{"compound": "beta-carborundum", "system": "C-site Cu (Cu_C)", "method": "r2SCAN meta-GGA", "nearest-neighbour Cu–C distance, charge state +3 [Å]": 2.12, "off-centre displacement of the Cu atom at charge +3 [Å]": 1.36, "nearest-neighbour Cu–Si distance, charge state +2 [Å]": 2.15, "off-centre displacement of the Cu atom at charge +2 [Å]": 0.19}